Task: estimate the DFT (r2SCAN) result for Ta5Fe5Ru5Ga3Al2 [#129].
Answer: enthalpy of formation -0.46 eV/atom

Task: estimate the hybrid DFT (HSE06) result for BeGaPSe [Pmn21].
Answer: net magnetic moment μ 0.00 Bohr magnetons per atom

Task: estimate the DD-RSH-CAM result for CaP2O6 [C2/c].
Answer: computed electronic band gap from the dielectric-dependent range-separated hybrid DD-RSH-CAM 10.62 eV

Task: estimate the DFT (r2SCAN) result for the (201) surface of ε-Cu3Sn [Pmmn].
Answer: surface energy per unit area 0.94 J m-2

Task: estimate the r²SCAN+rVV10 result for GaV5F24 [#2].
Answer: mass density 3.57 g cm⁻³, formation energy with respect to competing phases 49 meV per atom and crystal binding energy relative to isolated atoms 4.65 eV/atom

Task: estimate the DFT (r2SCAN) result for WReOs2 [#63].
Answer: modulus of elasticity in shear 197 GPa and Young's modulus E 505 GPa

Q: What does DFT (r2SCAN) give for GaAs?
A: The electronic contribution to the dielectric constant from r2SCAN is 11.67.
In the lab, it shows an electronic permittivity of 10.6 (linear fit below 600 K, extrapolated to 0 K).

Q: What does DFT (r2SCAN) give for NiBe16Si16As32 [#3]?
A: The volume per atom is 18.7 Å³/atom.

Task: estimate the hybrid DFT (HSE06) result for AcCu7In6O14 [#148].
Answer: enthalpy of formation -1.34 eV/atom

Task: estimate the r²SCAN+U result for the (1 1 0) face of IrVO4 [#63] (on: cation) (remark: with the H2O split).
Answer: adsorption energy of H2O at a cation site -3.28 eV and E_ads(H2O) − E_ads(NH3) on a metal or metalloid ion -1.07 eV

Task: estimate the r²SCAN+U+rVV10 result for the (1 1 0) face of Cu2PoO4 [#88].
Answer: surface energy per unit area 1.37 J m-2

Q: What does DFT-PBEsol give for Sc2Ti6N7 [#225]?
A: The enthalpy of formation is -1.88 eV/atom.